Simulation summary

At the DFT-r2SCAN level, Ra2BaAg3P3 (P-62m, #189) shows a magnetization M of 0.00 μB per atom.
At the r2SCAN+U level, Ni4Co2U2O11 (I4/mmm, #139) shows a magnetization M of 0.00 μB per atom.
According to DFT-r2SCAN, RbHoO2 (R-3m, #166) (remark: 4f moments left out) has a magnetization M of 0.00 μB per atom.
According to DFT-HSE06, Cs3Sr2Cl7 (I4/mmm, #139) has a magnetization M of 0.00 μB per atom.
At the DFT-HSE06 level, CaBe(CO3)2 (P-4, #81) shows a magnetization M of 0.00 μB per atom.
At the DFT-PBE level, La2Mn2I (P4/mbm, #127) shows a magnetization M of 1.11 μB per atom.
According to DFT-PBE, Ho2O2Se (P-3m1, #164) (remark: 4f moments left out) has a magnetization M of 0.00 μB per atom.
According to DFT-PBE, BaLuF5 (C2/c, #15) has a magnetization M of 0.00 μB per atom.
At the DFT-HSE06 level, titanium orthosilicate (Imm2, #44) shows a magnetization M of 0.00 μB per atom.
At the r2SCAN+rVV10 level, LuInS2 (R-3m, #166) shows a magnetization M of 0.00 μB per atom.
At the r2SCAN+rVV10 level, Cu2O(SeO4) (C2/m) shows a magnetization M of 0.00 μB per atom.
At the r2SCAN+rVV10 level, LuMoN3 (R3c, #161) shows a magnetization M of 0.00 μB per atom.
According to r2SCAN+rVV10, TlCl2 (P4/nbm, #125) has a magnetization M of 0.00 μB per atom.
At the DFT-PBE level, CsCaGeSe3 (Cm, #8) shows a magnetization M of 0.00 μB per atom.
At the DFT-r2SCAN level, stishovite (SiO2) (P42/mnm) shows a magnetization M of 0.00 μB per atom.
At the DFT-PBE level, Rb2AgVS4 (Fddd, #70) shows a magnetization M of 0.00 μB per atom.
At the DFT-PBE level, CoNiAl2 (Fm-3m, #225) shows a magnetization M of 0.20 μB per atom.
According to DFT-r2SCAN, Ba5SrO2(CO4)2 (C2) has a magnetization M of 0.00 μB per atom.
According to r2SCAN+rVV10, thallium(III) phosphate (I-4, #82) has a magnetization M of 0.00 μB per atom.
At the r2SCAN+rVV10 level, PaAg2 (R-3m, #166) shows a magnetization M of 0.00 μB per atom.
According to r2SCAN+rVV10, HgPt(CN)2 (Fddd, #70) has a magnetization M of 0.00 μB per atom.
At the r2SCAN+rVV10 level, chalcostibite-type copper antimony diselenide shows a magnetization M of 0.00 μB per atom.
At the DFT-r2SCAN level, Ba2BeF6 (C2/c) shows a magnetization M of 0.00 μB per atom.
According to DFT-r2SCAN, Eu3BN2Br3 (R-3m, #166) (remark: the magnetic order is undecided) has a magnetization M of 2.33 μB per atom.
According to DFT-HSE06, Cu2BeS2 (Ibam, #72) has a magnetization M of 0.00 μB per atom.
According to r2SCAN+U, SrLaNiRuO6 (R3, #146) has a magnetization M of 0.00 μB per atom.
According to r2SCAN+U, MnNbSbO6 (P-421m, #113) has a magnetization M of 0.00 μB per atom.
At the r2SCAN+rVV10 level, beta-tellurium monoiodide shows a magnetization M of 0.00 μB per atom.
At the r2SCAN+U level, MgCoMnF6 (P42nm, #102) shows a magnetization M of 0.00 μB per atom.
According to DFT-r2SCAN, CaMgCu2As2 (R-3m) has a magnetization M of 0.00 μB per atom.
At the DFT-r2SCAN level, SnNb3S6 (P-6m2) (remark: the magnetic order is undecided) shows a magnetization M of 0.11 μB per atom.
According to r2SCAN+rVV10, phosphorus tribromide (Pnma, #62) has a magnetization M of 0.00 μB per atom.